Calculated properties

According to r²SCAN with HSE06 band edges, a Se-on-F substitution (Se(F)) in sellaite (MgF₂) (in the growth that favours it most, with chemical potentials relative to the elements of 0 eV for Se and -4.27 eV for F) (remark: not checked against measurements) has a ΔE_f(q = +1) with the Fermi energy at the VBM of 0.12 eV, a ΔE_f(q = 0) with the Fermi energy at the VBM of 3.95 eV, a ΔE_f(q = -1) with the Fermi energy at the VBM of 9.81 eV and a ΔH_f (E_F = E_VBM + E_g/2) of 3.95 eV.
According to r²SCAN on HSE06 geometries, the C-Y pair (C(O)–Y(Al)) in alpha-Al₂O₃ (#167) (charge 0, spin 1, about C1 symmetry, nucleus: Al with 5 O at 1.84 to 2.02 Å and 1 C at 2.10 Å, 2.1 Å from the atom with the most spin) (remark: the isotropic part lacks core polarization) has a ²⁷Al Fermi contact coupling A_iso of 28.3 MHz and a b(²⁷Al) = (A_∥ − A_iso)/2 of 5.37 MHz.
According to DFT (PBEsol), the band of the up-and-down vibration of H bonded to three Mo (mixed with the in-plane vibration of H bonded to three Mo; the higher in wavenumber of 2 such; one mode per cell) at the reacting site after the step SiH3* → SiH2* + H* (earlier: SiH4 dissociates at its bond to H) on clean Mo(110) surface (1.1 nm² cell) (remark: not checked against measurements; the product may have lower forms) has an IR intensity per cell with the field normal to the surface of 0.2 km/mol.
At the r2SCAN meta-GGA level, interstitially incorporated Ag in amorphous Ru₅₀Ti₅₀ (relaxed from the largest voids, mean over sites) (remark: a learned potential made the glass) shows a Bader charge of Ag at its equilibrium site of -0.76 e, an Ag Bader volume at the local minimum of 18.6 Å3, a magnetic moment of Ag at rest of 0 μ_B and a nearest-neighbor distance of Ag in the relaxed structure of 2.58 angstrom.
According to r²SCAN ΔSCF on r²SCAN+rVV10 geometries, a C atom (in C9H17N2O3Zr; bonded to 3 H and N; one of 4 alike) of the adsorbed product of the step O-Zr(C5H5)(NMe2)2* + O3 → O-Zr(NMe2)2(C5H5O3)* (earlier: ZrCp(NMe2)3 binds at O-H and loses NMe2 as HNMe2) on α-cristobalite SiO₂(101) with 4.9 Q³ silanols/nm² (coverage 0.61 per nm²) (remark: not checked against measurements; the product may have lower forms) has a C 1s core-level shift (CLS) referenced to C with 3 H and one N as bonded neighbors in an isolated ZrCp(NMe2)3 molecule of 0.02 eV, an initial-state part of the C 1s shift (relative to C bonded to 3 H and N in gaseous ZrCp(NMe2)3) of 0.64 eV and a final-state (screening) component of the C 1s core-level shift relative to C bonded to 3 H and one N neighbour in gaseous cyclopentadienyltris(dimethylamino)zirconium of -0.62 eV.
At the HSE06 on r²SCAN+rVV10 geometries level, beryllium-doped ZnO, hexagonal BN-like polymorph with planarity enforced, 8.33% cation-site doping (clamped to the wurtzite phase's (0001) plane at -3% biaxial strain, one quasi-random Zn44Be4O48 cell) (remark: this method missed its lab check) shows a calculated E_g (counting any defect levels) of 2.7 eV.
According to DFT (PBEsol), the band of the Al-C stretch of CH3 bonded to Al (mixed with the skeletal bend at Al bonded to C and three O; rock of CH3 bonded to Al; one mode per cell) at the reacting site before the step O-AlMe(OiPr)* + H2O → O-Al(OH)(OiPr)* + CH4 (earlier: AlMe2(OiPr) monomer binds at O-H and loses Me as CH4) on a-InGaZnO₄ surface at a coverage of 6.9 OH/nm² (1.2 nm² cell) (remark: one small patch, and a learned potential made the glass) has an avg. bond length (stretching bonds) of 1.950 angstrom.
At the HSE06 hybrid DFT level, vacancy-assisted diffusion of substitutional Zn on Y sites in cubic Y₂O₃ (path: the lowest for long-range travel, charge -4) (remark: the pair may not be bound; a rival form or path lies close; not checked against measurements) shows a pressure derivative of the migration barrier, dE_m/dP of -6.7 Å3, a rate of change of the diffusion barrier with equibiaxial tensile strain in the (001) plane, lowest value over orientations of -28 meV/%, a biaxial strain sensitivity of the activation energy for migration, (001) plane, tension positive, signed maximum over orientations of 222 meV/%, a lower limit over orientations of the slope of hopping barrier versus tensile strain, uniaxial loading along [110] of -51 meV/% and a highest change in migration barrier per unit tensile strain over all orientations, uniaxial stress along [110] of 125 meV/%.
According to HSE06 hybrid DFT, the Al-C pair (Al(Hf)–C(O)) in ordered Hf₀.₅Zr₀.₅O₂ (#7) (polar orthorhombic phase, Hf and Zr in alternate (001) planes, charge 0, spin 1/2, on the O site with 2 Hf and 1 Zr at a mean 2.11 Å, about C1 symmetry, nucleus: O with 1 C at 1.47 Å, 1 Hf at 2.11 Å and 2 Zr at 2.25 to 2.78 Å, 1.47 Å from the atom with the most spin) has a smallest-magnitude principal value of the ¹⁷O hyperfine tensor of 4.10 MHz, a ¹⁷O A-tensor eigenvalue of intermediate magnitude of 6.25 MHz, an oxygen-17 hyperfine interaction tensor eigenvalue farthest from zero of -27.3 MHz and a core-polarization contribution to the ¹⁷O isotropic hyperfine coupling constant of 7.59 MHz.
According to RPBE on r²SCAN geometries, Hf diffusion via vacancies in orthorhombic TiSi (#62) (on Ti's site, paired with a vacancy of Ti, axes b < c < a, rich limits set by the pure elements or spontaneous vacancies, ignoring other compounds) (remark: the same calculation in r2SCAN missed its lab check; diffusion in real samples may be far faster) has an activation energy for diffusion including vacancy formation in the titanium-rich limit of 6.30 eV and an activation energy for diffusion including vacancy formation in the silicon-rich limit of 4.83 eV.
According to BEEF-vdW on rev-vdW-DF2 geometries, an ordered monolayer of the carboxylic acid C11H5F17O2 (R-COOH → RCOO* + H*, R = 1H,1H,2H,2H-perfluorodecyl, H* on a surface anion) on clean rutile GeO₂(110) (2.24 molecules per nm², 2 per cell) (remark: this kind of calculation missed its lab check; sensitive to the slab's thickness; such changes were mostly too negative) has a ΔΦ (vacuum level shift, no band bending) of -1.74 eV.
At the r²SCAN+rVV10//rev-vdW-DF2 level, the reaction CH₃OH* → CH₂OH* + H* on Ru(0001) precovered with 1.3 DMBD per nm² (1.59 nm² cell, dmbd: 2,3-dimethylbutadiene) (remark: the same calculation in rev-vdW-DF2 missed its lab check on clean surfaces' barriers; any barrier to entering the layer is left out) shows a transition-state energy relative to the gas-phase reactant of -0.09 eV.
At the r²SCAN+rVV10 level, a surface Cu atom (bonded to 9 Cu, and to Br of the adsorbate; 0.1 Å above the adsorbate-free surface's top heavy atom; one of 6 alike) beside reacted GaBr3 (split into BrGa (on Cu) and 2 × Br (on Cu)) on clean Cu(111) surface (coverage 1.14 per nm²) (remark: other products may be lower) shows a minimum Cu–Cu bond length of 2.48 angstrom, a maximum Cu–Cu bond length of 2.59 angstrom and a bond length between surface Cu and adsorbate Br of 2.50 angstrom.
At the r²SCAN on r²SCAN+rVV10 geometries level, a Ru atom (bonded to 10 C, and to Si of the surface) of intact adsorbed RuCp2 on pristine β-Si₃N₄(101̄0) (coverage 0.76 per nm²) (remark: less sure, as electrons probably drifted into a level that the hole pulls down) shows a net Bader charge of the core-ionized ruthenium atom, core-hole charge included of 0.21 e and a screening electrons gained by the adsorbate with the core hole (Bader count, which overstates charge transfer) of 0.35.
According to RPBE on r²SCAN geometries, Pd_Hf in a-Hf₄₁Si₁₁N₄₈ (mean over sites) (remark: not checked against measurements; a learned potential made the glass; other atoms move most in some hops; some hops don't start from their lowest state; sites were chosen for an easy hop of the host's atom) has an E_m into a neighbouring V_Hf of 0.98 eV.
At the r²SCAN ΔSCF on r²SCAN+rVV10 geometries level, a surface Hf atom (bonded to 3 O, 4 F and H; 2.7 Å below the adsorbate-free surface's top heavy atom) beside intact adsorbed Si2H6 on amorphous HfO₂ with 6.7 F atoms/nm² (coverage 0.84 per nm²) (remark: its lab check passed, but had no case like this; one small patch, and a learned potential made the glass; the surface is metastable, as it has a lower form; less sure for a transition metal in a compound) shows a Hf 4f7/2 binding energy shift relative to the substrate peak of 0.86 eV, a Hf 4f7/2 initial-state shift vs. the substrate line of 0.71 eV and a Hf 4f7/2 XPS shift due to final-state effects, measured from the substrate's own peak of 0.15 eV.
At the r²SCAN+rVV10 level, the band of the Hf-Cl stretch of Cl bonded to Hf (mixed with the motion of the slab's own bonds; the lower in wavenumber of 2 such; 2 modes per cell) at the reacting site before the step HfCl3* → HfCl2* + Cl* (earlier: HfCl4 dissociates at its bond to Cl) on bare Si(100), with buckled dimers (p(2×2)) (1.2 nm² cell) (remark: less sure, as it couples to atoms that were held) shows a harmonic band position averaged over modes with intensities as weights of 339 cm-1.
At the r²SCAN with a full core hole level, an O atom (neighbours In at 2.01 Å (which has 6 O), In at 2.10 Å (5 O), In at 2.14 Å (6 O)) in amorphous form of In₂O₃ (defect-free, quenched sample 5, 1 eV broadening, energy scale calibrated to ZnO's measured peak) (remark: not checked against measurements; a learned potential made the glass) shows an absolute height of the 1st of 2 peaks in the oxygen K-edge absorption spectrum of 0.95 Mb and an O K-edge XANES peak height (absolute cross section, 2nd of 2 peaks) of 0.83 Mb.
At the r²SCAN on HSE06 geometries level, the Ge-S pair (Ge(Al)–S(N)) in AlN (charge +1, spin 1/2, about Cs symmetry) (remark: this charge is never the stable one) shows an integrated spin density summed over all Al sites of 0.16 electrons, an integrated spin density summed over all Ge sites of 0.34 electrons, an integrated spin density summed over all N sites of 0.50 electrons and an integrated spin density summed over all S sites of -0.01 electrons.
According to binary-encounter-Bethe (BEB) theory on Hartree-Fock orbitals with an ωB97M-V threshold, gaseous SiCl2(OH)2 (name: dichlorodihydroxysilane) (remark: this method missed its lab check) has a peak value of the total electron ionisation cross-section Q_ion of 11.3 Å².
At the rev-vdW-DF2//r²SCAN+rVV10 level, the reaction Cu(acnac)* + Cl* + Hacnac(g) → Cu(acnac)2* + HCl(g) (acnac = 4-iminopent-2-en-2-olate) at a top Cu atom (originally bonded to 4 Cl) on (001) CuCl₂ (1.67 nm² cell) (remark: not checked against measurements; a lower magnetic state may exist; a state is an ion pair, not a neutral adsorbed molecule; a state may be metastable; an electron also moves, which the equation doesn't show; its electronic state is in doubt) shows a ligand-uptake reaction energy of -0.07 eV.
According to ωB97X-D3(BJ), the gas-phase abstraction Cu(P(CH3)3)Cp + O → Cu(P(CH2)(CH3)2)Cp + OH has a first reactant's reacting C–H bond length of 1.10 angstrom, a MBO(C–H) for the reacting bond in the first reactant of 0.94, a Cu Hirshfeld charge (first reactant) of 0.28 e and a Hirshfeld charge q(C) at the first reactant's reaction site of -0.17 e.
At the LAK on r²SCAN geometries level, an O atom (bonded to 3 Ga; 3.51 Å from the defect) at interstitial H (charge -1; as H on metal; nearest metals Ga at 1.5 Å, Ga at 2.5 Å, Ga at 3.0 Å, Ga at 3.1 Å and Ga at 3.3 Å) in indium gallium oxide (amorphous, 1 In per 2 Ga) (remark: such values missed their lab check; a learned potential made the glass; usually not the lowest form at this charge) shows a ¹⁷O QCC (C_Q) of 5.26 MHz.
According to r2SCAN meta-GGA, an O atom (bonded to 2 In and 2 Zn; 3.84 Å from the defect) at an O vacancy holding one H (charge +1; as H on metal; the missing O was bonded to 2 In and 2 Zn; nearest metals Zn at 1.9 Å, In at 2.1 Å, In at 2.2 Å, Zn at 2.7 Å and Zn at 3.4 Å) in indium zinc oxide (amorphous, 1 In per 2 Zn) (remark: not checked against measurements; a learned potential made the glass; includes a lasting rearrangement of the glass; without the cell's charged background, about 0.2 eV higher per unit of positive charge; with the core hole its sign may differ) has an O 1s binding energy shift in the initial-state approximation, relative to the O mean in the pristine film of 0.40 eV and an initial-state O 1s core-level binding energy shift relative to the same atom in the defect-free structure of -0.19 eV.